Formula; Symmetry; Case; Functional; Result
K2RbScI6; R3; on the lattice of K2RbYI6; PBEsol; computed smallest direct gap 2.667 eV
CuPdLa2; P4/mmm; -; HSE06; elastic Debye temperature 175.0 K